DFT results

[LAK on r²SCAN geometries] low-density amorphous InGaZnO4 (5.53 g/cm³), O atom (bonded to 4 Zn; 3.17 Å from the defect) at an O vacancy holding two H (charge +2; as one H on metal and a hydroxyl; the missing O was bonded to 4 In; nearest metals In at 2.3 Å, In at 2.3 Å, In at 2.3 Å, In at 2.6 Å and Ga at 3.6 Å) (remark: such values missed their lab check; a learned potential made the glass; the sign means little, as η is near 1): quadrupole coupling C_Q of ¹⁷O = -2.11 MHz